Computed values

hybrid DFT (HSE06) gives CuGaGeS4 in I-4, No. 82 (remark: with a line 92% as strong at 366 cm⁻¹) a frequency of the strongest infrared line in HSE06 of 318 cm⁻¹. hybrid DFT (HSE06) gives Zr3SnO8 in I-42m (remark: with a line 83% as strong at 418 cm⁻¹) a frequency of the strongest infrared line in HSE06 of 525 cm⁻¹. hybrid DFT (HSE06) gives NaDyCu6O8 in Pm-3 (remark: with a line 93% as strong at 516 cm⁻¹) a frequency of the strongest infrared line in HSE06 of 402 cm⁻¹. hybrid DFT (HSE06) gives Cd6MnO8 in Fm-3m, No. 225 (remark: with a line 91% as strong at 222 cm⁻¹) a frequency of the strongest infrared line in HSE06 of 460 cm⁻¹. hybrid DFT (HSE06) gives BiMg2O4 in Fd-3m, No. 227 (remark: with a line 86% as strong at 365 cm⁻¹) a frequency of the strongest infrared line in HSE06 of 466 cm⁻¹. HSE06+D3 predicts that Cu2GeTeSe2 in Cmc21, No. 36 (remark: with a line 80% as strong at 267 cm⁻¹) has a frequency of the strongest infrared line in HSE06 of 304 cm⁻¹. hybrid DFT (HSE06) predicts that Li2Zn3Ti6O16 in P21, No. 4 (remark: with a line 84% as strong at 521 cm⁻¹) has a frequency of the strongest infrared line in HSE06 of 542 cm⁻¹. hybrid DFT (HSE06) gives YMg2Cr3S8 in R-3m, No. 166 (remark: with a line 94% as strong at 307 cm⁻¹) a frequency of the strongest infrared line in HSE06 of 369 cm⁻¹. HSE06+D3 predicts that Ca(OH)Cl in P63mc, No. 186 (remark: with a line 88% as strong at 351 cm⁻¹) has a frequency of the strongest infrared line in HSE06 of 661 cm⁻¹. hybrid DFT (HSE06) gives Mn3Ga2O8 in C2/m a frequency of the strongest infrared line in HSE06 of 594 cm⁻¹, a strength of the strongest infrared line in HSE06 of 2217 km/mol per formula unit, a strength per volume of all the infrared lines in HSE06 of 79.70 km/mol per Å³, a share of the strongest infrared line in the strength of all, in HSE06 of 20 % and a highest vibration at Γ, without the longitudinal shift, in HSE06 of 749 cm⁻¹. hybrid DFT (HSE06) gives CuCd2AlS4 in Cm, No. 8 (remark: with a line 94% as strong at 407 cm⁻¹) a frequency of the strongest infrared line in HSE06 of 347 cm⁻¹. hybrid DFT (HSE06) gives CuCdAlTe3 in C2221 (remark: with a line 90% as strong at 324 cm⁻¹) a frequency of the strongest infrared line in HSE06 of 288 cm⁻¹.